Calculated properties

formula, case, functional, remark, "formation energy, charge state 0 [eV]"
an N vacancy near the interface of h-BN on monolayer WSe2, "5.1 Å into the h-BN from interface 1, at a site bonded to 3 B, Fermi level at the VBM of monolayer WSe2, against N2 molecules", HISS, one site in one model; not checked against measurements, 8.65